DFT results

| formula | space group | case | functional | surface formation energy [J/m²] |
|---|---|---|---|---|
| ZrWSi | Ima2 | (010) surface, 9.4 Å film | MACE-MPA-0 (machine-learned potential) | 2.60 |